{"formula": "AcPa9O20", "sg": "P-1", "xc": "r²SCAN", "J_s [T]": 0.22, "Fermi-level spin polarization [%]": 99}